[DFT-HSE06] monoclinic SrMgNiPdSi2 [P2/m, monoclinic], 1 + 1 superlattice (remark: doubtful: it includes the strain energy of another functional's geometry): heat of formation = -0.6 eV atom⁻¹
[rev-vdW-DF2] trigonal VSeS [P3m1, trigonal], 3 + 3 superlattice: magnetic moment = 0.2 Bohr magnetons per atom